Q: What does DFT (PBEsol) give for InGa2Al3As6 in P3m1 (on the lattice of InGa2Al3P6)?
A: The computed bandgap is 0.7 eV.

Q: What does PET-OMat-S (machine-learned potential) give for Rh3Tl4 in R-3m?
A: The elastic stiffness coefficient c44 is 27.87 GPa, the Voigt-Reuss-Hill Poisson ratio ν_VRH is 0.358, the polycrystalline longitudinal elastic wave velocity vl is 3.077 km/s, the transverse elastic wave velocity in the polycrystal is 1.445 km/s and the elastic-constant Debye temperature TD is 176.8 K.

Q: What does hybrid DFT (HSE06) give for TaNb3B4 in Pm-3m (+1.6% uniaxial strain along [110], other dimensions held)?
A: The average DOS within approximately ±0.2 eV of the Fermi level is 0.140 states/eV per atom, the strain energy is 4.321 meV atom⁻¹ and the longitudinal stress in uniaxial tension (+) or compression (−) is 7.115 GPa.

Task: estimate the HSE06@PBE result for Ba2CdS3 in Pnma (+1.8% shear strain between [100] and [001]).
Answer: computed minimum direct band gap 3.071 eV